Crystal  Case  Theory  Remark  ΔE_form, H2(g) reference [eV]
atomic hydrogen adsorbed on ruthenium (0001) with C6H6 preadsorbed at 1.3 per nm²  simulation cell of 1.59 nm² in the surface plane  optB88-vdW//rev-vdW-DF2  the same calculation in rev-vdW-DF2 missed its lab check on clean surfaces  -0.53